Crystal, Symmetry, Case, Functional, Remark, Result
amorphous indium zinc oxide with an atomic In:Zn ratio of 1:5, -, "O atom (bonded to 1 In and 3 Zn; 3.43 Å from the defect) at interstitial H (charge -1; as a hydroxyl; nearest metals Zn at 2.4 Å, Zn at 2.5 Å, Zn at 2.5 Å, Zn at 2.6 Å and Zn at 2.7 Å)", HSE06 on r2SCAN geometries, "such values missed their lab check; a learned potential made the glass; metals trap two of the electrons, and in HSE06 such forms are almost never as stable as charge +1; includes a lasting rearrangement of the glass; the sign means little, as η is near 1", ¹⁷O C_Q -3.27 MHz
"polar orthorhombic (Pca21) ZrO2 with Y on 6.25% of the cation sites, Ti on 3.12% of the cation sites and compensating vacancies on 1.56% of the O sites", -, "stress-free, one quasi-random Zr29Y2TiO63 cell, uniform polarization reversal with oxygen crossing the cation planes, through Pbcm", LDA, not checked against measurements, "ferroelectric switching barrier 124.8 meV per formula unit; energy of the switched state referenced to the as-built state, dopants staying on the same sites 4.6 meV per formula unit; c-axis spontaneous polarization, half the polarization change on switching 67.2 μC/cm²"
amorphous SiO2 with 4.1 OH per nm², -, "reaction O-H* + AlMe2(OiPr) → O-AlMe(OiPr)* + CH4 (AlMe2(OiPr) = isopropoxodimethylaluminium) at a full inhibitor layer of (dimethylamino)trimethylsilane (bound by SiMe3(NMe2) + H* → SiC3H9* + C2H7N; 2.8 per nm²), less one molecule per cell,, 1.45 nm² cell", HSE06-D3(BJ)//r2SCAN+rVV10, not checked against measurements; one patch of a glass that a learned potential made; the slab has a lower form, "ΔE, separated reactants → adsorbed products -2.10 eV"
wurtzite-structure ZnO containing 4.17 at.% lithium and 4.17 at.% indium relative to total cations, -, "zero pressure, one Zn44Li2In2O48 SQS", PBEsol, not checked against measurements, "ε_11^S (static, ⊥ c) 10.16; ε_zz (static, z ∥ c) at constant strain 11.12"
In3AlAs4, P-43m, "interstitial W, an ordered alloy, with the pure elements as reservoirs", rev-vdW-DF2 with HSE06 band edges, a lower state may be missing; not checked against measurements, defect formation enthalpy with the Fermi energy at midgap 4.96 eV; preferred defect charge q with the electron chemical potential at mid-gap 3 e
InGaZnO4 quenched into the amorphous state at 3 K ps⁻¹, -, "O atom (neighbours Ga at 1.78 Å (which has 4 O), Zn at 1.92 Å (4 O), Zn at 1.95 Å (5 O); 2.55 Å from the defect) at an O vacancy holding one H (charge -1; as H on metal; the missing O was bonded to 2 In, 1 Ga and 1 Zn; nearest metals Zn at 1.7 Å, Ga at 1.7 Å, In at 2.0 Å, In at 2.3 Å and Zn at 3.2 Å)", HSE06 ΔSCF on r2SCAN geometries, "not checked against measurements; a learned potential made the glass; it may ionize in a larger cell; metals trap two of the electrons, and in HSE06 such forms are almost never as stable as charge +1; without the cell's charged background, about 0.2 eV higher per unit of positive charge", ΔBE(O 1s) relative to the O mean in the defect-free film -0.59 eV
polar orthorhombic (Pca21) ZrO2 with Mg on 3.12% of the cation sites and Ta on 6.25% of the cation sites, -, "stress-free, one quasi-random Zr29Ta2MgO64 cell, single domain, axis 1 the long one and 3 along the polarization as counted from fluorite", HSE06, not checked against measurements, stiffness coefficient C11 333 GPa; stiffness coefficient C22 396 GPa; stiffness coefficient C33 391 GPa; stiffness coefficient C23 126 GPa; stiffness coefficient C13 91 GPa; stiffness coefficient C12 126 GPa
"(0001) surface of fluorinated α-Al2O3, 10.2 F atoms/nm²", -, "reaction Al* + 3 F* + 3 Si(CH3)3(OCH3)(g) → Al vacancy + Al(OCH3)3(g) + 3 SiF(CH3)3(g) at a top Al atom (originally bonded to 3 F and 3 O), reconstructed surface, 1.37 nm² cell", HSE06-D3(BJ)//r2SCAN+rVV10, "r2SCAN+rVV10 missed its lab check on which materials etch; the starting site has a lower form; the surface has many rebuilt forms, and lower ones may exist", energy change of the overall reaction per etched atom 4.48 eV
borophosphosilicate glass with a 3:2:14 molar ratio of boron to phosphorus to silicon (model composition Si28B6P4O75), -, "reaction P=O + HF → P(F)-OH of one molecule with one P=O bond, at one 1.45 Å bond chosen for a low-energy saddle point, where the P under attack has 4 O neighbours and the O of the double bond has 1 P", transition-state theory on r2SCAN+rVV10, "not checked against measurements; the glass is a bond-switching model; other bonds change too; the highest of 2 saddles; rough, as the saddle's unstable mode wasn't resolved; a higher saddle may lie on the way; no tunnelling or back reaction", "log10 prefactor (s⁻¹, incl. ZPE term, 900 °C) 12.5"
polar orthorhombic (Pca21) HfO2, -, "(001) film at +2% biaxial strain, uniform polarization reversal with the polar and spacer layers swapping roles", HSE06 on r2SCAN+rVV10 geometries, "not checked against measurements; the path passes a structure below both polar states; may be too low, as this method's own top may lie elsewhere", ferroelectric switching barrier 18.4 meV per formula unit
amorphous InGaZnO_x (In/Ga/Zn molar ratio 2/1/1), -, "O atom (bonded to 3 In at 2.05 to 2.20 Å), pristine, quenched model 1", HSE06 on r2SCAN geometries, "such values missed their lab check; a learned potential made the glass; the sign means little, as η is near 1", ¹⁷O C_Q -4.18 MHz
a single Ir adatom on Ir(111) with Mn in a quarter of its top layer, -, -, PBEsol, not checked against measurements; the added element's arrangement is assumed, adatom migration barrier for hopping in the most favorable direction 0.490 eV
gas-phase dissociation TiCl3(SMe)⁺ → TiCl3⁺ + SMe, -, -, ωB97M-V//ωB97X-D3(BJ), not checked against measurements, fragmentation energy at 0 K 2.37 eV
excess Cs atom dissolved in fluorosilicate glass (SiOF) at 7% F, -, "charge state q = +1, electron chemical potential at midgap, average over the cells' most stable sites", DD-PBE0 on r2SCAN geometries, not checked against measurements; the glass is a bond-switching model, solution energy relative to a free Cs atom -4.02 eV
copper, -, "diffusion of interstitial F, path: the lowest for long-range travel", r2SCAN, -, migration energy 0.20 eV
wurtzite GaN doped with 8.33% Y on the cation sites, -, "(0001) film, ε_xx = ε_yy = -1%, single SQS cell (Ga44Y4N48)", r2SCAN+rVV10, -, "mean in-plane Born effective charge of Ga (plane normal to c) 2.64 e; mean Z*_∥(Ga), parallel to c 2.78 e; mean in-plane Born effective charge of Y (plane normal to c) 3.24 e; mean Z*_∥(Y), parallel to c 3.44 e; mean in-plane Born effective charge of N (plane normal to c) -2.69 e; mean Z*_∥(N), parallel to c -2.83 e"
Ru substituting for Al at the coincidence interface of RuAl(110) with Ti-terminated TiN(111), -, "one antisite atom per 1.64 nm², matched at 13:21 surface cells, rotated by 11.3°, TiN strained by 1.7% and -1.2%", PBEsol, "the same calculation in r2SCAN missed its lab check; an idealized interface, with no sites tried inside the TiN; the conductor would break within itself first", Rice–Wang change in the work of separation per antisite atom on the TiN fracture surface (negative if embrittling) 2.30 eV
a free-standing (001) film of 3 cation layers cut from α-PbO2-type (Pbcn) GeO2, -, "indexed on a 4.3 × 5.3 × 4.8 Å cell, bare", PBEsol on r2SCAN+rVV10 geometries, not checked against measurements; it may have no barrier to the lower form; only metastable, surface energy (mean of both faces) 1.47 J/m^2; excess energy over the rutile-type (P42/mnm) bulk crystal 797.2 meV per cation; absolute difference in E_vac between the top and bottom surfaces 0.00 eV
tantalum(III) nitride, P-62m, "diffusion of interstitial Cl, at rest Cl takes a site of N and pushes that atom out, in the slowest direction, nearly isotropic", RPBE + harmonic transition-state theory on rescaled r2SCAN geometries and vibrations, "not checked against measurements; the small cell strains the interstitial, raising its energy; the small cell strains the saddle, raising its energy; one saddle of the network is mostly a move of host atoms, with an assumed prefactor; a lower path may have been missed; most of the impurity would be trapped at vacancies, so a measured diffusivity would be lower", "common logarithm of the diffusion constant in m² s⁻¹ at 100 °C -56.3; common logarithm of the diffusion constant in m² s⁻¹ at 400 °C -34.0; common logarithm of the diffusion constant in m² s⁻¹ at 800 °C -23.6; effective activation energy of diffusivity, −k_B d(ln D)/d(1/T), at 400 °C 3.71 eV; common logarithm of the diffusion frequency factor D₀ in m²/s at 400 °C -6.2"
"Al,Si-codoped polar orthorhombic (Pca2_1) ZrO2 with Al on 6.25% and Si on 3.12% of the cation sites and compensating vacancies on 1.56% of the O sites", -, "zero pressure, one Zr29Al2SiO63 SQS", r2SCAN+rVV10, not checked against measurements; the polar phase is strongly distorted, a-axis lattice constant 5.260 Å; cell length b 5.015 Å; c lattice parameter 5.058 Å
bixbyite In2O3, Ia-3, "As on O's site, charge +1, As relaxed off the site, no free-carrier scattering, 1e20 defects/cm³", PBEsol (partly with r2SCAN force constants) + T-matrix and Boltzmann transport, the same calculation in r2SCAN missed its lab check on dopants that give free carriers; the defect's scattering is probably a little low, "k_L (T = 300 K, boundary scattering length 20 nm) 2.94 W/(m K); k_L (T = 300 K, boundary scattering length 100 nm) 4.37 W/(m K); k_L (T = 300 K, boundary scattering length 1000 nm) 6.99 W/(m K)"
the reaction Ti(CH3)2Cl2* + H* → Ti(CH3)Cl2* + CH4* on Al-terminated Al3Ti(110), -, -, rev-vdW-DF2, -, "breaking Ti-C bond distance at the TS 2.33 Å; transition-state C–H distance for the bond being formed 1.53 Å; ν_imag of the transition state (magnitude, slab frozen) 848 1/cm; net adsorbate charge at the transition state from Bader analysis -1.64 e; zero-point energy contribution to the forward activation barrier 0.00 eV"
reaction SiN(CH3)2* → N(CH3)2* + Si* on Si-terminated C54-TiSi2(111), -, -, rev-vdW-DF2, the surface itself rearranges, "breaking N-Si bond distance at the TS 2.53 Å; ν_imag of the transition state (magnitude, slab frozen) 54 1/cm; net adsorbate charge at the transition state from Bader analysis -0.77 e; zero-point energy contribution to the forward activation barrier -0.02 eV"
CH3C(C)CH3 on Ru(10-15), -, -, rev-vdW-DF2, this method missed its lab check, formation energy relative to CH4(g) and H2(g) 2.15 eV